crystal; symmetry; theory; calculated fundamental gap from G0W0 without electron–hole interaction [eV]
Ac2NI3; Pbcn; G₀W₀@r2SCAN, before the exciton; 4.21
ScGaAl2O6; Pna2_1; G₀W₀@r2SCAN, before the exciton; 6.65
Ag2GeS3; Cmc2_1; G₀W₀@r2SCAN, before the exciton; 1.66
MgSO4; Cmcm; G₀W₀@r2SCAN, before the exciton; 9.80